Computed values

| Crystal | System | Method | Remark | Result |
|---|---|---|---|---|
| a-SiO₂ (4.1 OH/nm²) | band of the rock of CH3 bonded to Si (the highest in wavenumber of 3 such; 2 modes per cell) at the reacting site after the step O-H* + SiMe3(OMe) → O-SiMe2(OMe)* + CH4, computational cell 1.5 nm² in area | GGA-PBEsol | not checked against measurements; one small patch, and a learned potential made the glass; the product may have lower forms; rough, from few k-points | sum of the two in-plane components of the infrared intensity per cell 110 km/mol |
| H-terminated Si(100)-(2×1) (one H per dimer atom) | band of the antisymmetric C-H stretch of CH3 bonded to N (mixed with the antisymmetric C-H stretch of CH3 bonded to C; the higher in wavenumber of 2 such; 2 modes per cell) at the reacting site after the step Si-H* + Mo(NtBu)2(NMe2)2 → Si-Mo(NtBu)2(NMe2)* + HNMe2, computational cell 1.2 nm² in area | GGA-PBEsol | not checked against measurements; the product may have lower forms | surface-normal component of the infrared intensity per cell 1.2 km/mol |